Simulation summary

| Crystal | Space group | Case | Theory | ΔEf [eV] |
|---|---|---|---|---|
| orthorhombic La3Mn4Sn4 | No. 71 | neutral Mn vacancy (V_Mn), Mn-rich chemical potentials | r2SCAN | 0.42 |
| monoclinic AlNbO4 | C2/m | neutral O vacancy, site 4i at 0.36 0 0.3, O-rich | r2SCAN | 6.01 |